Computed values

uncovered (111) face of iridium, C atom (bonded to 3 C and Ru; one of 2 alike) of intact adsorbed Ru(EtCp)2, adsorbate coverage of 0.98 per nm²; r2SCAN on r2SCAN+rVV10 geometries (remark: partly dissociated, with a bond stretched by over 18%; at best metastable, as a reacted form is lower; the hole is probably overscreened in this small cell; a charge-transfer final state, so the main line may lie higher); net Bader charge of the core-ionized carbon atom, core-hole charge included -1.20 e; number of electrons gained by the adsorbate on core-hole formation from Bader analysis, which overestimates the charge transfer 0.59
amorphous HfO2 with 6.7 OH per nm², C atom (bonded to H and 2 C; one of 4 alike) of intact adsorbed benzotriazole, coverage 0.84 per nm²; r2SCAN on r2SCAN+rVV10 geometries (remark: one small patch, and a learned potential made the glass); net Bader charge of the carbon atom in the ground state -0.08 e; net Bader charge of the core-ionized carbon atom, core-hole charge included -1.23 e; number of electrons gained by the adsorbate on core-hole formation from Bader analysis, which overestimates the charge transfer 0.13; full span of initial-state C 1s XPS shifts within the set of like atoms (highest − lowest) 0.32 eV
pristine TiN (100) facet, C atom (bonded to H, C and N; one of 2 alike) of intact adsorbed 1,3-dimethylimidazol-2-ylidene, adsorbate coverage of 0.86 per nm²; r2SCAN on r2SCAN+rVV10 geometries; net Bader charge of the carbon atom in the ground state 0.52 e
uncovered (110) face of molybdenum, C atom (in C6H16NSi; bonded to H, N and 2 C; one of 2 alike) of reacted SiH3(NiPr2) (split into C6H16NSi (on Mo) and H (on Mo)), adsorbate coverage of 0.89 per nm²; r2SCAN on r2SCAN+rVV10 geometries (remark: other products may be lower); net Bader charge of the carbon atom in the ground state 0.42 e
bare (0001) β-Si₃N₄, C atom (in C9H24HfN3; bonded to 3 H, C and Hf) of the adsorbed product of the step Hf(NEtMe)4 → Hf(NEtMe)3* + NEtMe*, adsorbate coverage of 0.67 per nm²; r2SCAN on r2SCAN+rVV10 geometries (remark: the surface is metastable, as it has a lower form; the product may have lower forms); net Bader charge of the carbon atom in the ground state -0.21 e; net Bader charge of the core-ionized carbon atom, core-hole charge included -1.20 e; number of electrons gained by the adsorbate on core-hole formation from Bader analysis, which overestimates the charge transfer 0.16
4H-SiC in P6₃mc, defect pair of an interstitial fluorine atom and a phosphorus atom occupying a silicon lattice site, 4H polytype, charge 0, on the Si site with 4 C at 1.88 to 1.89 Å, atom: C with 1 P at 1.85 Å, 3 Si at 1.87 to 1.98 Å and 1 F at 2.24 Å, 1.8 Å from the defect; DFT (r2SCAN); net Bader charge on C in the ground state -2.33 e; Bader charge difference Δq of C (defective minus pristine crystal) 0.40 e
clean m-ZrO₂(1̄11), C atom (bonded to 3 H and N; one of 4 alike) of intact adsorbed Hf(NEtMe)4, adsorbate coverage of 0.75 per nm²; r2SCAN on r2SCAN+rVV10 geometries; net Bader charge of the carbon atom in the ground state 0.35 e; net Bader charge of the core-ionized carbon atom, core-hole charge included -0.78 e; number of electrons gained by the adsorbate on core-hole formation from Bader analysis, which overestimates the charge transfer 0.15; full span of initial-state C 1s XPS shifts within the set of like atoms (highest − lowest) 0.15 eV
uncovered (0001) face of ruthenium, C atom (bonded to 2 H, N and C; C-N 1.47 Å, C-C 1.52 Å; one of 3 alike) of intact adsorbed Hf(NEtMe)4, adsorbate coverage of 0.63 per nm²; r2SCAN on r2SCAN+rVV10 geometries; net Bader charge of the carbon atom in the ground state 0.32 e; net Bader charge of the core-ionized carbon atom, core-hole charge included -0.76 e; number of electrons gained by the adsorbate on core-hole formation from Bader analysis, which overestimates the charge transfer 0.56; full span of initial-state C 1s XPS shifts within the set of like atoms (highest − lowest) 0.09 eV
adsorbate-free Si(100) with buckled Si-Si dimers in a p(2×2) arrangement, C atom (bonded to H, 2 C and Pt) of intact adsorbed Pt(MeCp)Me3, adsorbate coverage of 0.85 per nm²; r2SCAN on r2SCAN+rVV10 geometries (remark: partly dissociated, with a bond stretched by over 18%; at best metastable, as a reacted form is lower); net Bader charge of the carbon atom in the ground state -0.14 e
α-cristobalite SiO₂(101) slab with single (Q3) silanols at a coverage of 4.9 nm⁻², C atom (in C4H14N3Sn; bonded to 3 H and N; one of 4 alike) of the adsorbed product of the step O-Sn(NMe2)3* + NH3 → O-Sn(NH2)(NMe2)2* + HNMe2 (earlier: Sn(NMe2)4 binds at O-H and loses NMe2 as HNMe2), adsorbate coverage of 0.61 per nm²; r2SCAN on r2SCAN+rVV10 geometries (remark: the product may have lower forms); net Bader charge of the carbon atom in the ground state 0.31 e; net Bader charge of the core-ionized carbon atom, core-hole charge included -0.76 e; number of electrons gained by the adsorbate on core-hole formation from Bader analysis, which overestimates the charge transfer 0.07; full span of initial-state C 1s XPS shifts within the set of like atoms (highest − lowest) 0.24 eV
bare W(110), C atom (bonded to H, 2 C and Hf; one of 5 alike) of intact adsorbed HfCp(NMe2)3, coverage 0.88 per nm²; r2SCAN on r2SCAN+rVV10 geometries (remark: the hole is probably overscreened in this small cell; a charge-transfer final state, so the main line may lie higher); net Bader charge of the core-ionized carbon atom, core-hole charge included -1.29 e; number of electrons gained by the adsorbate on core-hole formation from Bader analysis, which overestimates the charge transfer 0.80
uncovered (111) face of rhodium, C atom (in C2H6Si; bonded to 3 H and Si; one of 2 alike) of reacted SiMe3Cl (split into C2H6Si (on Rh), CH3 (on Rh) and Cl (on Rh)), adsorbate coverage of 1.01 per nm²; r2SCAN on r2SCAN+rVV10 geometries (remark: other products may be lower); net Bader charge of the carbon atom in the ground state -0.74 e; net Bader charge of the core-ionized carbon atom, core-hole charge included -1.38 e; number of electrons gained by the adsorbate on core-hole formation from Bader analysis, which overestimates the charge transfer 0.73; full span of initial-state C 1s XPS shifts within the set of like atoms (highest − lowest) 0.12 eV
gaseous 1,3-diisopropyltriazene (Htriaz), C atom (bonded to 3 H and C; C-C 1.52 Å; one of 2 alike), isolated molecular species; r2SCAN on r2SCAN+rVV10 geometries; net Bader charge of the carbon atom in the ground state -0.01 e; net Bader charge of the core-ionized carbon atom, core-hole charge included -1.10 e
gaseous dicobalt hexacarbonyl tert-butylacetylene (CCTBA), C atom (bonded to H, C and 2 Co), isolated molecular species; r2SCAN on r2SCAN+rVV10 geometries; net Bader charge of the carbon atom in the ground state -0.36 e; net Bader charge of the core-ionized carbon atom, core-hole charge included -1.25 e
pristine RuAl (110) facet, C atom (bonded to N and 2 C; C-N 1.37 Å, C-C 1.41 to 1.45 Å) of intact adsorbed benzotriazole, adsorbate coverage of 1.00 per nm²; r2SCAN on r2SCAN+rVV10 geometries; net Bader charge of the carbon atom in the ground state 0.35 e; net Bader charge of the core-ionized carbon atom, core-hole charge included -0.87 e; number of electrons gained by the adsorbate on core-hole formation from Bader analysis, which overestimates the charge transfer 0.85
a-InGaZnO₄ functionalized with OH at 6.9 groups/nm², C atom (in a molecule with no bond to the surface; bonded to 3 H and Si; one of 3 alike) of intact adsorbed SiMe3(NMe2), adsorbate coverage of 0.86 per nm²; r2SCAN on r2SCAN+rVV10 geometries (remark: one small patch, and a learned potential made the glass; the surface is metastable, as it has a lower form); net Bader charge of the carbon atom in the ground state -0.80 e; net Bader charge of the core-ionized carbon atom, core-hole charge included -1.43 e; number of electrons gained by the adsorbate on core-hole formation from Bader analysis, which overestimates the charge transfer 0.08; full span of initial-state C 1s XPS shifts within the set of like atoms (highest − lowest) 0.30 eV